{"formula": "Sr2MgTe3", "sg": "P-3m1", "xc": "r2SCAN", "computed lowest direct bandgap [eV]": 2.742}
{"formula": "MgCN2", "sg": "R-3m", "case": "uniaxial strain ε = -0.5% along [0001]", "xc": "r2SCAN", "volume per atom [Å³ per atom]": 10.8}
{"formula": "Zr2TiSnS6Se2", "sg": "Cm", "xc": "BEEF-vdW", "formation energy per atom [eV atom⁻¹]": -1.19}
{"formula": "MgZr3O", "sg": "Pm-3m", "xc": "r2SCAN", "remark": "without LO-TO splitting", "ω_max(Γ) [cm^-1]": 457}